Calculated properties

[r2SCAN meta-GGA] VRh3(0001) surface (space group No. 194), t_film = 10.7 Å: calculated band gap Eg = 0.0 eV
[HSE06 hybrid DFT] SrAuAs(11-20) surface (space group No. 194), t_film = 4.5 Å: electron affinity χ = 2.7 eV
[HSE06 hybrid DFT] SrGaAlS4 (space group No. 125): calculated min. direct gap = 4.082 eV, hole effective mass mh* harmonically averaged over directions = 0.859 m0
[HSE06 hybrid DFT] MoRu7 (space group P-6m2): calculated band gap Eg = 0.0 eV
[DFT (PBEsol)] Ag3Zn2F8(110) surface (space group No. 12), t_film = 11.1 Å: surface energy γ = 0.2 J m-2
[r2SCAN meta-GGA] Pd12CuSn3 (space group No. 123): average DOS within approximately ±0.4 eV of the Fermi level = 0.651 states/eV per atom
[r2SCAN meta-GGA] ScZr8(001) surface (space group No. 139), t_film = 6.6 Å: average DOS within approximately ±0.2 eV of the Fermi level = 1.870 states/eV per atom
[r2SCAN meta-GGA] Pd2NiSn4 (space group R-3m), (10-11) surface, 7.2 Å film: average nearest-neighbor distance = 2.637 angstrom, slab thickness between the outermost nuclei = 5.788 angstrom, shortest interatomic distance = 2.540 angstrom
[DFT-LDA] Sc3Te4 (space group C2/m) (remark: doubtful: it includes the strain energy of another functional's geometry): heat of formation = -1.3 eV per atom
[WC] Sr2Ca2Bi2S(100) surface (space group No. 139), t_film = 10.3 Å: ionization potential (IP) = 2.8 eV
[DFT-LDA] TiV4Mo3 (space group No. 123): average DOS within approximately ±0.4 eV of the Fermi level = 1.266 states/eV per atom
[HSE12s] HfSnS3Se (space group No. 44): calculated min. direct gap = 0.960 eV, hole effective mass mh* harmonically averaged over directions = 0.413 m0